DFT results

- GaBAsSb in P3m1: GGA-PBEsol ΔE_f 0.2 eV atom⁻¹
- rhombohedral LaGaO₃ in #167: GGA-PBE (remark: without LO-TO splitting) highest phonon wavenumber at q = 0 (without LO–TO splitting) 660 cm-1
- As1 Bi1 O4 in #82: GGA-PBEsol (remark: doubtful) hole effective mass m_h* harmonically averaged over directions 6.258 m0
- Li8 O6 W1 in #148, (0001) in-plane biaxial strain of -1.5%: GGA-PBEsol lattice parameter a 5.289 Å, unit-cell parameter c 15.47 Å, ρ 4.457 g/cm3, average distance from each atom to its closest neighbor 1.892 Å, shortest Li nearest-neighbour distance 1.838 Å, longest center-to-vertex distance in the Li coordination polyhedron 2.535 Å